| compound | system | method | remark | fundamental frequency in the Morse oscillator model [cm-1] |
|---|---|---|---|---|
| α-cristobalite SiO2(101) with 4.9 single silanols per nm² | band of the O-H stretch of hydrogen-bonded OH bonded to Si (one mode per cell) at the reacting site after the step Zr-O-H* + HfCl4 → Zr-O-HfCl3* + HCl (earlier: ZrCl4 binds at O-H and loses Cl as HCl, then H2O replaces the grafted group's Cl with OH, releasing HCl (three times)), 1.6 nm² cell | r²SCAN+rVV10 | such values missed their lab check in r2SCAN+rVV10; the product may have lower forms; rough for a hydrogen-bonded group | 3315 |
| amorphous InGaZnO$_4$ with a surface OH density of 6.9 nm⁻² | band of the O-H stretch of hydrogen-bonded OH bonded to Ga and In (one mode per cell) at the reacting site before the step O-ZrCl3* + H2O → O-ZrCl2(OH)* + HCl (earlier: ZrCl4 binds at O-H and loses Cl as HCl), supercell cross-section 1.2 nm² | r²SCAN+rVV10 | such values missed their lab check in r2SCAN+rVV10; one small patch, and a learned potential made the glass; other bonds also changed, which the equation doesn't show; rough for a hydrogen-bonded group | 3111 |